When a C atom (in C5H2F6O2; bonded to O and 2 C, and to Si of the surface) of reacted hexafluoroacetylacetone (enol) (inserted into a surface Si-Si bond) on Si(100)-(2×1), with one NH2 and one H on each dimer, and every NH2 on the same side of the row (coverage 0.85 per nm²) is calculated with r²SCAN ΔSCF on r²SCAN+rVV10 geometries (remark: its lab check passed, but had no case like this; other products may be lower), the E<sub>B</sub>(C 1s) (adsorbate-free surface E<sub>vac</sub> = 0, calibrated to one experimental line) is 291.05 eV. We ran PBEsol + Kubo-Greenwood on randomly distributed Cu_Ru substitutional defects in Ru (ruthenium) in No. 194 (c = 12.0/100 per lattice site, no phonons, direction-averaged) and found that its residual electrical resistivity is 48.9 micro-ohm cm and its ρ<sub>res</sub>/c (c = defect concentration) is 4.1 μΩ cm per % of sites. We ran DD-PBE0 on r²SCAN+rVV10 geometries on Pb-doped Sr<sub>5</sub>Ti<sub>4</sub>O<sub>13</sub> (Ruddlesden-Popper phase, 2 Sr replaced per 2 formula units) (minimum-energy configuration among those examined, no residual stress, sp. gr. P-1) (remark: not checked against measurements) and found that its calculated band gap is 2.79 eV. We ran r²SCAN ΔSCF on r²SCAN+rVV10 geometries on an S atom (bonded to 2 H, and to Zn of the surface) of intact adsorbed H2S on hydroxylated wurtzite ZnO(0001), with 5.6 bridging OH per nm² (coverage 0.92 per nm²) (remark: not checked against measurements; the slab has an unscreened polarization field; at best metastable, as a reacted form is lower; a bond of the surface opens) and found that its S 2p3/2 CLS relative to S coordinated to 2 H in an isolated H<sub>2</sub>S molecule is -2.34 eV, its initial-state term of ΔE<sub>B</sub>(S 2p3/2) relative to S attached to 2 H in H<sub>2</sub>S gas is -0.22 eV and its final-state relaxation contribution to the S 2p3/2 chemical shift from sulfur bonded to 2 hydrogen atoms in the free H<sub>2</sub>S molecule is -2.12 eV. When an H atom (neighbours Ga at 1.58 Å (which has 3 O), In at 2.16 Å (4 O); nearest O at 2.46 and 2.58 Å) at an O vacancy with one H 3.0 Å away (charge 0; as H on metal; the missing O was bonded to 3 Ga; the metals nearest to the vacant site are Ga at 1.6 Å, Ga at 1.8 Å, Ga at 2.2 Å, Ga at 3.5 Å and Ga at 3.5 Å) in amorphous In-Ga-O with In:Ga = 1:5 is calculated with r²SCAN (remark: a learned potential made the glass; this form is never the stable one in HSE06), the s-like net spin within the atom's PAW radius is 0.002 electrons. When the Li<sub>Al</sub>–Li<sub>Al</sub> center in AlN (aluminum nitride) (most stable configuration of each charge state) is calculated with DD-r²SCAN (remark: the spin is unsure; the pair may not be bound; its two charges lie on unlike sites or axes; not checked against measurements), the double acceptor level (−1/−2) above E<sub>v</sub> is 1.77 eV, the ∂(ε(-1/-2) − E<sub>VBM</sub>)/∂P is -7 meV/GPa and the d[E<sub>C</sub> − ε(-1/-2)]/dP is 51 meV/GPa. We ran LDA on r²SCAN+rVV10 geometries on an MFM capacitor of tetragonal (P4mm) PbTiO<sub>3</sub> (001) with its Ru-terminated RuAl(001) top and bottom electrodes shorted (16 cation layers, TiO<sub>2</sub> below, PbO above, CsCl-type RuAl lattice-matched to the film, abrupt interfaces, monodomain, polarization oriented toward the top interface) (remark: the same calculation in HSE06 missed its lab check; the electrode is strained by up to 8.0%) and found that its Φ<sub>n</sub> (P pointing away from the interface) is 0.54 eV, its electron Schottky barrier height with polarization pointing toward the interface is 0.34 eV, its φ<sub>Bp</sub> at the interface where P points from the electrode into the film is 1.10 eV and its φ<sub>Bp</sub> at the interface where P points from the film into the electrode is 1.29 eV. We ran HSE06 on r²SCAN geometries on amorphous In-Zn-O with In:Zn = 2:1 (defectless) (remark: such values missed their lab check, which had only other elements; a learned potential made the glass) and found that its site-averaged absolute QCC (C_Q) of In-115, mean across 8 quenched structures is 207 MHz, its average magnitude of the ¹¹⁵In quadrupole coupling constant C_Q, lowest of 8 melt-quenched structures is 194 MHz, its mean ¹¹⁵In NQCC magnitude (C_Q, highest of 8 quenched configurations) is 234 MHz and its 1σ scatter of the mean quadrupole coupling constant magnitude C_Q of ¹¹⁵In over 8 quenched samples is 13 MHz. When Ni_Al substitution at the Σ3 (111)[1-10] STGB in CsCl-type RuAl (GB solute coverage = 1.62 atoms nm⁻²) is calculated with RPBE (remark: not checked against measurements), the most-stable-site segregation energy, bulk RuAl same-site reference, negative when bound is -0.31 eV. When the Al<sub>Hf</sub>–Ta<sub>Hf</sub> center in ferroelectric orthorhombic hafnium oxide (charge +1, spin 1/2, about C1 symmetry, nucleus: Hf with 7 O at 2.04 to 2.26 Å, 3.68 Å from the atom with the most spin) is calculated with HSE (remark: the electron may be partly the host's own; the isotropic part lacks core polarization), the ¹⁷⁷Hf HFC principal value A<sub>ii</sub> (lowest in magnitude) is -5.08 MHz, the intermediate-magnitude principal value of the ¹⁷⁷Hf hyperfine tensor is -5.52 MHz and the principal component of A(¹⁷⁷Hf) with the largest absolute value is -5.64 MHz. We ran harmonic transition-state theory on rev-vdW-DF2 on the SiCl<sub>2</sub>CH<sub>3</sub>* fragmentation step giving CH<sub>3</sub>* + SiCl<sub>2</sub>* on a Ti<sub>5</sub>Si<sub>3</sub>(0001) slab with an Si/Ti mixed termination (remark: this method missed its lab check on barriers; the program warned about an electronic state) and found that its log10(k<sub>1</sub>/s⁻¹), forward step, T = 200 °C is -4.0, its log10(k<sub>1</sub>/s⁻¹), forward step, T = 300 °C is -0.8, its log10(k<sub>1</sub>/s⁻¹), forward step, T = 400 °C is 1.4 and its log10 of the reverse rate coefficient in s⁻¹ per surface site at 300 °C, for unit coverages of the reacting species is -5.4. When interstitial ruthenium diffusion in cubic yttrium oxide (path: the lowest for long-range travel, charge +2) is calculated with r²SCAN (remark: a change of spin could lower the barrier; the supercell may bias an open shell's anisotropy; a doubtful electronic state; not checked against measurements), the migration energy E<sub>m</sub> at ΔV/V<sub>0</sub> = -1.5% (hydrostatic) is 3.091 eV, the migration energy E<sub>m</sub> at ΔV/V<sub>0</sub> = +1.5% (hydrostatic) is 3.015 eV, the E<sub>m</sub> at -2% biaxial (001) in-plane strain, most favourable orientation is 2.810 eV, the E<sub>m</sub> at +2% biaxial (001) in-plane strain, most favourable orientation is 2.638 eV, the migration energy at -1% strain under uniaxial stress along [110], most favorable orientation is 2.979 eV and the migration energy at +1% strain under uniaxial stress along [110], most favorable orientation is 2.918 eV.